First-principles data

When HF₂⁻-mediated Si–Ge bond scission in the SiGe model cluster SiH₂(GeH₃)-GeH₃ in water (1 additional explicit water molecule(s), etchant 1 mol/L, associative pathway) is calculated with ωB97M-V/SMD//B3LYP-D4 (remark: this method missed its lab check; with so few waters the separated reactants lie too high, so the etchant seems too reactive), the electronic energy of the reactant complex relative to the isolated reactants is -15.3 kJ mol⁻¹, the electronic energy of transition state 1 (silicon–fluorine bond formation) referenced to the infinitely separated reactants is 14.3 kJ mol⁻¹, the ΔE_elec of the intermediate (adduct) vs. separated reactants is 1.7 kJ mol⁻¹, the E_elec of transition state TS2 (Si–Ge cleavage with 2-fold H transfer) relative to the sum of the isolated reactant energies is 64.1 kJ mol⁻¹ and the electronic energy of the exit-channel complex relative to the separated-reactant asymptote is -105.5 kJ mol⁻¹.